Calculated properties

Task: estimate the ωB97M-V//ωB97X-D3(BJ) result for the gas-phase dissociative ionization e⁻ + SiH3(OAc) → SiH2(OAc)⁺ + H + 2 e⁻ (remark: not checked against measurements).
Answer: thermodynamic threshold (T = 0 K) 9.87 eV

Q: What does PBE0-D3(BJ)//ωB97X-D3(BJ) give for the gas-phase dissociative electron attachment e⁻ + ZrCpMe2 → ZrCpMe + CH3⁻ (remark: not checked against measurements)?
A: The thermodynamic threshold (T = 0 K) is 2.97 eV.

Task: estimate the CCSD(T)//ωB97X-D3(BJ) result for the gas-phase dissociative ionization e⁻ + SiMe(NMe2)2 → Si(NMe2)2 + CH3⁺ + 2 e⁻ (remark: not checked against measurements).
Answer: thermodynamic threshold (T = 0 K) 11.50 eV

Task: estimate the ωB97M-V//ωB97X-D3(BJ) result for the gas-phase ion-pair formation e⁻ + HfF2(NMe2) → HfF(NMe2)⁺ + F⁻ + e⁻ (remark: not checked against measurements).
Answer: thermodynamic threshold (T = 0 K) 9.94 eV

Q: What does B2GP-PLYP-D3(BJ)//ωB97X-D3(BJ) give for the gas-phase dissociative electron attachment e⁻ + GeCl3(NHMe) → GeCl3 + NHMe⁻ (remark: not checked against measurements)?
A: The thermodynamic threshold (T = 0 K) is 2.99 eV.

Q: What does B2GP-PLYP-D3(BJ)//ωB97X-D3(BJ) give for dissociative electron attachment to gas-phase InCl(OH)2 yielding Cl⁻ and In(OH)2 (remark: not checked against measurements)?
A: The thermodynamic threshold (T = 0 K) is 0.20 eV.

Q: What does PBE0-D3(BJ)//ωB97X-D3(BJ) give for the gas-phase dissociative electron attachment e⁻ + AlMe3(OMe2) → AlMe2(OMe2)⁻ (as loosely held pieces) + CH3 (remark: not checked against measurements)?
A: The thermodynamic threshold (T = 0 K) is 3.21 eV.

Task: estimate the PBE0-D3(BJ)//ωB97X-D3(BJ) result for the gas-phase dissociative electron attachment e⁻ + AlCl2(OPh) → AlCl2 + OPh⁻ (remark: not checked against measurements).
Answer: thermodynamic threshold (T = 0 K) 1.71 eV

Q: What does CCSD(T)//ωB97X-D3(BJ) give for the gas-phase dissociative electron attachment e⁻ + InH2(OiPr) → InH2⁻ + OiPr (remark: not checked against measurements)?
A: The thermodynamic threshold (T = 0 K) is 2.12 eV.

Q: What does r2SCAN-D4//ωB97X-D3(BJ) give for the gas-phase ion-pair formation e⁻ + CrS2 → CrS⁺ + S⁻ + e⁻ (remark: not checked against measurements)?
A: The thermodynamic threshold (T = 0 K) is 9.36 eV.

Q: What does r2SCAN-D4//ωB97X-D3(BJ) give for the gas-phase dissociative electron attachment e⁻ + CH2(SiH3)2 → SiH3CH2SiH2 + H⁻ (parent molecule: 1,3-disilapropane) (remark: not checked against measurements)?
A: The thermodynamic threshold (T = 0 K) is 3.02 eV.

Task: estimate the PBE0-D3(BJ)//ωB97X-D3(BJ) result for F atom loss on electron ionization of gaseous C6F12O leaving a rearranged CF3CFC(O)CF(CF3)2⁺ cation and 2 free electrons (parent molecule: perfluoro(2-methyl-3-pentanone)).
Answer: thermodynamic threshold (T = 0 K) 13.78 eV

Q: What does PBE0-D3(BJ)//ωB97X-D3(BJ) give for the gas-phase dissociative electron attachment e⁻ + HfCp(NH2)3 → Hf(NH2)3⁻ + Cp (remark: not checked against measurements)?
A: The thermodynamic threshold (T = 0 K) is 4.04 eV.

Q: What does PBE0-D3(BJ)//ωB97X-D3(BJ) give for the gas-phase ion-pair formation e⁻ + GeMe2F2 → GeMeF2⁻ + CH3⁺ + e⁻ (remark: not checked against measurements)?
A: The thermodynamic threshold (T = 0 K) is 11.02 eV.

Task: estimate the CCSD(T)//ωB97X-D3(BJ) result for the gas-phase dissociative electron attachment e⁻ + Se(OH)2 → Se(OH) + OH⁻ (remark: not checked against measurements).
Answer: thermodynamic threshold (T = 0 K) 1.12 eV

Task: estimate the B2GP-PLYP-D3(BJ)//ωB97X-D3(BJ) result for the gas-phase dissociative electron attachment e⁻ + Al(NEt2)3 → Al(NEt2)2⁻ + NEt2 (remark: not checked against measurements).
Answer: thermodynamic threshold (T = 0 K) 2.86 eV

Q: What does r2SCAN-D4//ωB97X-D3(BJ) give for the gas-phase dissociative electron attachment e⁻ + AuMe(N2) → Au(N2)⁻ + CH3 (remark: not checked against measurements)?
A: The thermodynamic threshold (T = 0 K) is 1.12 eV.

Task: estimate the r2SCAN-D4//ωB97X-D3(BJ) result for dissociative electron attachment to gas-phase NbO(OH)3 yielding O⁻ and Nb(OH)3 (remark: not checked against measurements; a ground state's spin is unsure).
Answer: thermodynamic threshold (T = 0 K) 6.77 eV

Q: What does r2SCAN-D4//ωB97X-D3(BJ) give for the gas-phase dissociative electron attachment e⁻ + Te2 → Te⁻ + Te (parent molecule: ditellurium) (remark: not checked against measurements)?
A: The thermodynamic threshold (T = 0 K) is 0.68 eV.

Task: estimate the r2SCAN-D4//ωB97X-D3(BJ) result for dissociative electron attachment to gas-phase MoBr yielding Br⁻ and Mo (remark: not checked against measurements).
Answer: thermodynamic threshold (T = 0 K) -0.11 eV

Task: estimate the PBE0-D3(BJ)//ωB97X-D3(BJ) result for the gas-phase ion-pair formation e⁻ + MoCp2Br2 → MoCp2Br⁺ + Br⁻ + e⁻ (remark: not checked against measurements; a ground state's spin is unsure).
Answer: thermodynamic threshold (T = 0 K) 5.38 eV

Task: estimate the B2GP-PLYP-D3(BJ)//ωB97X-D3(BJ) result for the gas-phase dissociative ionization e⁻ + ZrCl(NH2)2 → Zr(NH2)2⁺ + Cl + 2 e⁻ (remark: not checked against measurements).
Answer: thermodynamic threshold (T = 0 K) 11.47 eV

Q: What does r2SCAN-D4//ωB97X-D3(BJ) give for the gas-phase ion-pair dissociation e⁻ + ZrI4 → ZrI3⁺ + I⁻ + e⁻ (remark: not checked against measurements)?
A: The thermodynamic threshold (T = 0 K) is 7.75 eV.

Q: What does r2SCAN-D4//ωB97X-D3(BJ) give for the gas-phase ion-pair dissociation e⁻ + ScCl2I → ScClI⁺ + Cl⁻ + e⁻ (remark: not checked against measurements)?
A: The thermodynamic threshold (T = 0 K) is 8.52 eV.